Calculated properties

When SiGeO4 (P1) is calculated with r²SCAN, the ρ is 3.509 g/cc, the nearest-neighbor distance averaged over all atoms is 1.652 Å, the a-axis length is 4.901 Å, the b lattice parameter is 7.392 Å, the cell parameter along the c axis is 7.434 Å and the mean separation ⟨d⟩ between silicon and its 4 closest neighbors is 1.622 Å.
When Ti3NbC4 (R-3m) is calculated with PBEsol, the ρ is 5.795 g/cc, the nearest-neighbor distance averaged over all atoms is 2.161 Å, the a-axis length is 3.070 Å, the cell parameter along the c axis is 29.97 Å and the average distance from the Nb site to its 6 nearest neighbors is 2.196 Å.
When Ta2W3C2N3 (P3m1) is calculated with r²SCAN, the ρ is 15.41 g/cc, the nearest-neighbor distance averaged over all atoms is 2.184 Å, the a-axis length is 2.920 Å, the cell parameter along the c axis is 14.29 Å and the average distance from the Ta site to its 6 nearest neighbors is 2.256 Å.
We ran r²SCAN on Al2GeSe (I-42d) and found that its ρ is 3.600 g/cc, its nearest-neighbor distance averaged over all atoms is 2.459 Å, its a-axis length is 5.723 Å, its cell parameter along the c axis is 11.58 Å and its average distance from the Se site to its 4 nearest neighbors is 2.550 Å.
When Sc3Al2N5 (R-3m) is calculated with r²SCAN, the ρ is 4.244 g/cc, the nearest-neighbor distance averaged over all atoms is 2.143 Å, the a-axis length is 3.067 Å, the cell parameter along the c axis is 37.30 Å and the average distance from the Al site to its 6 nearest neighbors is 2.100 Å.
When Ti2MoS5Se (P3m1, #156) is calculated with r2SCAN+rVV10, the ρ is 4.158 g/cc, the nearest-neighbor distance averaged over all atoms is 2.429 Å, the a-axis length is 3.370 Å, the cell parameter along the c axis is 17.50 Å and the average distance from the Mo site to its 6 nearest neighbors is 2.441 Å.